DFT results

monoclinic HfO2 (space group P21/c), Al on Hf's site next to W on Hf's site, charge +1 | r2SCAN | Bader charge on a single O atom at 1.0 Å from the defect centre: -1.24 e | Bader charge on a single O atom at 1.7 Å from the defect centre: -1.17 e | Bader charge on a single O atom at 2.3 Å from the defect centre: -1.43 e | Bader charge on a single O atom at 2.5 Å from the defect centre: -1.16 e | Bader charge on a single O atom at 2.6 Å from the defect centre: -1.43 e | Bader charge of one O atom 2.9 Å from the defect center (lower value of the 2 types at that distance): -1.39 e
monoclinic ZrO2 (space group P21/c), Ta on Zr's site next to Y on Zr's site, charge 0, atom: O with 1 Ta at 1.91 Å, 1 Zr at 2.19 Å and 1 Y at 2.23 Å, 1.9 Å from the defect | r2SCAN | ground-state Bader charge of O: -1.25 e | Bader charge difference Δq of O (defective minus pristine crystal): 0.05 e
α-cristobalite SiO2(101) with 2.4 OSiMe3 and 2.4 OH per nm², O atom (in a molecule with no bond to the surface; bonded to H and S; donating an H bond to O) of intact adsorbed MeSO3H, coverage 0.61 per nm² | r2SCAN on r2SCAN+rVV10 geometries (remark: one of several forms of this termination) | Bader charge on O in the ground state: -1.32 e | Bader atomic charge q(O) in the core-hole final state, hole charge counted: -0.79 e | Bader electron gain ΔN of the adsorbate in response to core ionization (overestimates the transferred charge): 0.11
hexagonal lanthanum oxide, native O interstitial neighboring a substitutional Al impurity at the La site, defect charge of -2 | r2SCAN | ⟨q_Bader⟩ over 2 O atoms at 3.5 Å from the defect centre: -1.53 e | ⟨q_Bader⟩ over 2 O atoms at 3.7 Å from the defect centre: -1.41 e | ⟨q_Bader⟩ over 2 O atoms at 4.2 Å from the defect centre: -1.36 e | ⟨q_Bader⟩ over 2 La atoms at 4.4 Å from the defect centre: 2.08 e | ⟨q_Bader⟩ over 2 La atoms at 4.5 Å from the defect centre: 2.07 e | Bader charge on a single La atom at 4.7 Å from the defect centre: 2.08 e